Simulation summary

Formula	Space group	Method	g(E_F) [per eV per atom]
SrRh6Sn6	Immm, #71	r2SCAN meta-GGA	0.30